Calculations on KSbTeO6 (0001) (space group P-31c) with r²SCAN (remark: may be polar) yield a surface energy of 0.97 J/m^2.